Simulation summary

Rh3 Ta1 (space group P63/mmc, #194), cell parameters taken from WRh3 by HSE => lowest ω_opt(Γ) (< 0 if imaginary) 109.5 1/cm
Li2 Mg1 Se4 Sn1 (space group P2/m, #10) by GGA-PBEsol => lowest ω_opt(Γ) (< 0 if imaginary) 54.79 1/cm
Ca1 H6 Lu1 Na1 (space group P-6, #174), (0001) biaxial strain, ε = -0.5% by GGA-PBEsol => lowest ω_opt(Γ) (< 0 if imaginary) 48.60 1/cm, average ε_∞ 4.779, n_avg (long-wavelength limit, mean over directions) 2.186, optical anisotropy Δn (n_e − n_o) 0.025
Ni2PtPd (space group P4/mmm) by EAM (force field) => lowest ω_opt(Γ) (< 0 if imaginary) 119.7 1/cm
PbMg4Se5 (space group Imm2) by GGA-PBEsol => lowest ω_opt(Γ) (< 0 if imaginary) 25.48 1/cm, average ε_∞ 5.607, n_avg (long-wavelength limit, mean over directions) 2.368
Al1 Mo1 Nb2 (space group P42/mmc, #131) by PET-OMAD-S (machine-learned potential) => lowest ω_opt(Γ) (< 0 if imaginary) 101.6 1/cm
oxygen (O) (space group Cmcm, #63), at a pressure of 6 GPa by r2SCAN+D3(BJ) => lowest ω_opt(Γ) (< 0 if imaginary) 163.2 1/cm
lead(IV) oxide (PbO2) (space group C2/m, #12), at a pressure of 6 GPa by SevenNet-0 (machine-learned potential) => lowest ω_opt(Γ) (< 0 if imaginary) 69.98 1/cm
Ga1 In1 S1 Se2 Te1 Zn1 (space group P1, #1) by GGA-PBEsol => lowest ω_opt(Γ) (< 0 if imaginary) 62.88 1/cm
Ga5P3Sb2 (space group R3m), +1% biaxial strain in the (11-20) plane by r²SCAN => lowest ω_opt(Γ) (< 0 if imaginary) 40.77 1/cm
Cu4 La1 Zn1 (space group F-43m, #216) by PET-OMat-S (machine-learned potential) => lowest ω_opt(Γ) (< 0 if imaginary) 96.14 1/cm
ordered InP0.8Sb0.2 (space group Cm, #8), +3% strain along [100], no Poisson relaxation by PET-OMAD-S+D3(BJ) (machine-learned potential) => lowest ω_opt(Γ) (< 0 if imaginary) 43.75 1/cm